DFT results

Pb₂SeSn₂Te₃ (space group C2/m, No. 12), (010) slab, film thickness 11.1 Å
functional: HISS
electron affinity: 4.25 eV

GaInSeTe (space group P3m1, No. 156), sheet, 1 ML
functional: r²SCAN+D3(BJ)-ATM
remark: doubtful
electron affinity: 4.64 eV

AlGaNP (space group Pmc2₁, No. 26), (110) slab, film thickness 6.1 Å
functional: r²SCAN+D3(BJ)-ATM
electron affinity: 3.12 eV

Ca₂LuO₆Sb (space group R-3, No. 148), (11-20) slab, film thickness 11.4 Å
functional: HSE06
electron affinity: 2.68 eV

RbLi2F3 (space group I4/mmm), (100) surface, 5.8 Å film
functional: HISS
electron affinity: 0.74 eV

As₄Ba₂In₂Sr (space group C2/m, No. 12), (010) slab, film thickness 6.5 Å
functional: r2SCAN
electron affinity: 2.76 eV

Ga₄InP₅ (space group R3m, No. 160), (11-20) slab, film thickness 3.9 Å
functional: PBEsol
electron affinity: 3.79 eV

As₂Na₅Rb (space group Immm, No. 71), (010) slab, film thickness 4.5 Å
functional: TASK
electron affinity: 0.82 eV